Calculated properties

Hf-Pd compound HfPd2 [Immm], on the lattice of TaPd2 / hybrid DFT (HSE06) / theoretical VBM–CBM gap 0.00 eV
Ga3SeS [P2/m] / r2SCAN+SOC / theoretical VBM–CBM gap 0.00 eV
V-Ni compound VNi5 [C2/m], +1% uniaxial strain along [001] / r2SCAN+rVV10 / theoretical VBM–CBM gap 0.00 eV
LuIn2S4 (lutetium indium sulfide) [Imma] / hybrid DFT (HSE06) / theoretical VBM–CBM gap 0.00 eV
Cu-Al compound Cu3Al [P4/mmm] / HSE12s / theoretical VBM–CBM gap 0.00 eV
KInC2O6 [R-3] / hybrid DFT (HSE06) / theoretical VBM–CBM gap 5.41 eV
LiBa2NbO6 (lithium barium niobium oxide) [Fm-3m] / hybrid DFT (HSE06) / theoretical VBM–CBM gap 0.00 eV
RhBr3 (rhodium bromide) [C2/m] / r2SCAN+SOC / theoretical VBM–CBM gap 1.41 eV